Simulation summary

With rev-vdW-DF2, we obtain for scandium thiophosphate [#2] (biaxially strained by -2.25% in the (001) plane, cell otherwise fixed) (remark: doubtful) a hole conductivity effective mass (directional harmonic mean) of 1.188 m₀. With rSCAN, we obtain for Ca1 Hf1 Nb2 O8 [#119] a hole conductivity effective mass (directional harmonic mean) of 1.597 m₀. With DFT-PBEsol, we obtain for delafossite ScCuO2 [#166] (biaxial ε∥ = +3%, (11-20) plane) (remark: doubtful) a hole conductivity effective mass (directional harmonic mean) of 0.952 m₀. With DFT (LDA), we obtain for Al1 B1 N2 [#29] (biaxial ε∥ = -1.5%, (001) plane) a hole conductivity effective mass (directional harmonic mean) of 0.641 m₀. With DFT-PBEsol, we obtain for Cu3 La2 O6 Y1 [#12] (biaxial ε∥ = +1.5%, (001) plane) (remark: doubtful) a hole conductivity effective mass (directional harmonic mean) of 1.858 m₀. Calculations on C3H20N4S10 [Fmm2] with HSE06+D3(BJ) (remark: doubtful) yield a hole conductivity effective mass (directional harmonic mean) of 4.656 m₀. With DFT-PBEsol, we obtain for Au2 Cl1 I5 Na4 [#12] a hole conductivity effective mass (directional harmonic mean) of 0.604 m₀. With MGGAC, we obtain for Cs2UO2Cl4 [C2/m] (+2.25% biaxial strain in the (001) plane) (remark: doubtful) a hole conductivity effective mass (directional harmonic mean) of 5.610 m₀.